Simulation summary

Crystal & System & Method & Remark & Electronic energy of the singlet relative to the triplet [eV] \\
\hline
gaseous Ti(NMe2)(OH) & name: (dimethylamido)(hydroxo)titanium & r2SCAN-D4//ωB97X-D3(BJ) & the singlet is spin-contaminated, so the true gap is probably about twice this & 0.37 \\
gaseous RhF4⁻ & triplet, anion of: rhodium tetrafluoride & r2SCAN-D4//ωB97X-D3(BJ) & the singlet is spin-contaminated, so the true gap is probably about twice this & 0.45 \\